| compound | symmetry | method | reaction energy for loss of solid Te [eV per Te atom] | first-step mass loss due to Te release [%] |
|---|---|---|---|---|
| GaTlTe2 | I4/mcm | r2SCAN+rVV10 | 0.84 | 36.2 |